{"compound": "sapphire (Al2O3)", "system": "vacancy-C pair (VAl–CAl), charge +1, spin 3/2, about C1 symmetry, nucleus: Al with 6 O at 1.89 to 1.95 Å, part of the defect, 3.71 Å from the atom with the most spin", "method": "PBEsol on HSE06 geometries", "remark": "a state with opposed spins is lower; the ground state is unsure; the isotropic part lacks core polarization", "isotropic ²⁷Al hyperfine coupling a [MHz]": -0.23, "axial ²⁷Al hyperfine coupling b (A∥ = a + 2b) [MHz]": 0.15}
{"compound": "wurtzite AlN", "system": "N-site Cl (ClN), charge +1, spin 1/2, about Cs symmetry, nucleus: Al with 3 N at 1.85 to 1.87 Å, 1 Cl at 2.46 Å and 2 Al at 2.59 to 2.60 Å, with the most spin", "method": "DD-PBE0 on HSE06 geometries", "remark": "the isotropic part lacks core polarization", "isotropic ²⁷Al hyperfine coupling a [MHz]": 282, "axial ²⁷Al hyperfine coupling b (A∥ = a + 2b) [MHz]": 34.9}